Calculated properties

| Formula | Case | Theory | Remark | Result |
|---|---|---|---|---|
| bare rutile TiO2(110) | surface Ti atom (bonded to 5 O, and to Cl of the adsorbate; 1.0 Å below the adsorbate-free surface's top heavy atom) beside reacted SiMe3Cl (split into C3H9Si (on O) and Cl (on Ti)), coverage 0.87 per nm² | r²SCAN ΔSCF on r²SCAN+rVV10 geometries | its lab check passed, but had no case like this; other products may be lower; less sure for a transition metal in a compound | initial-state contribution to the Ti 2p3/2 core-level shift relative to the substrate peak 0.18 eV |
| bare Ge(100), with buckled dimers (p(2×2)) | Ti atom (in C6H18N3Ti; bonded to 3 N, and to Ge of the surface) of the adsorbed product of the step Ti(NMe2)4 → Ti(NMe2)3* + NMe2*, coverage 0.78 per nm² | r²SCAN ΔSCF on r²SCAN+rVV10 geometries | not checked against measurements; the product may have lower forms; less sure for a transition metal in a compound | initial-state part of the Ti 2p3/2 shift (relative to Ti bonded to 4 N in gaseous Ti(NMe2)4) 2.14 eV |
| AlN(10-10) surface with every topmost Al capped by one OH and every topmost N by one H | Ti atom (bonded to 4 Cl, and to 2 O of the surface) of intact adsorbed TiCl4, adsorption density 1.08 nm⁻² | r²SCAN ΔSCF on r²SCAN+rVV10 geometries | not checked against measurements; the surface is metastable, as it has a lower form; less sure for a transition metal in a compound | initial-state component of the Ti 2p3/2 binding energy shift with respect to Ti coordinated by 4 Cl atoms in gaseous TiCl4 -0.55 eV |